Calculated properties

1. Cd2PbZnSe4 (I-42m, #121): HSE06 ΔHf -0.67 eV per atom
2. AgAlSeTe (I212121): PET-OMat-S (machine-learned potential) compression modulus 44 GPa
3. Ba2AlTaO6 (Fm-3m, #225): r²SCAN+rVV10 ΔHf -3.38 eV per atom
4. LiNbPtZn (F-43m): LDA (remark: without LO-TO splitting) top zone-centre optical mode 433 cm^-1
5. In3YSb2Se6 (Cm): PBEsol (remark: doubtful) electron effective mass m* 0.21 m0
6. Zr8AgAuIn2 (C2/m, #12), +3% biaxial strain in the (001) plane: HISS+SOC (remark: doubtful) strain energy per atom -7.045 meV atom⁻¹
7. PtN2O2 (R-3m, #166): rVV10 (remark: doubtful: it relaxed to a cell whose proportions differ from the given one's by over 8%) c11 190.5 GPa, c12 52.35 GPa, c13 13.63 GPa, c33 29.31 GPa, c44 -0.69 GPa
8. ZnTiO3 (Cmc2_1, #36): r2SCAN longest O bond length in the first coordination shell 2.137 Å
9. Sr4CdSnP2As2 (Pm, #6): MACE-MPA-0 (machine-learned potential) (remark: without LO-TO splitting) top zone-centre optical mode 305 cm^-1
10. AlSnTe3 (P-31m), +1% biaxial strain in the (0001) plane: rVV10 min. optical phonon freq. at Γ (imag. as negative) 21.60 cm^-1
11. Mg4HgZnO6 (P-3m1, #164): B1WC calculated smallest direct gap 2.426 eV, 50th-percentile optical transition energy 9.844 eV
12. AuCu4Pd (F-43m, #216): TM average volume per atom 12.8 Å³ per atom